Simulation summary

Q: What does SevenNet-0+D3(BJ) (machine-learned potential) give for scandium orthoaluminate (ScAlO3) (space group C2/m)?
A: The G_Hill is 69.81 GPa, the Hill-averaged Young's modulus is 181.2 GPa, the νH is 0.298, the aggregate compressional wave velocity VP is 8.309 km s⁻¹, the aggregate shear-wave velocity VS is 4.456 km s⁻¹ and the ΘD (elastic) is 659.6 K.
As measured, ScAlO3 (Pnma) has a longitudinal speed of sound of 9.25 km/s (polycrystal, bulk density 4.15 g/cm3). As measured, ScAlO3 (perovskite, Pnma) has a shear modulus of 140 GPa (isotropic aggregate) and a transverse speed of sound of 5.72 km/s (isotropic aggregate value).

Task: estimate the MACE-MPA-0+D3(BJ) (machine-learned potential) result for WMoS2Se2 (space group P-6m2).
Answer: elastic modulus C44 12.29 GPa

Task: estimate the PBE result for RbKCa2F6 (space group Fm-3m).
Answer: volume 18.2 A^3/atom

Task: estimate the PBE result for Tb2Mn3Ni9As7 (space group P-6).
Answer: length of lattice vector a 9.467 angstrom and unit cell dimension c 3.837 angstrom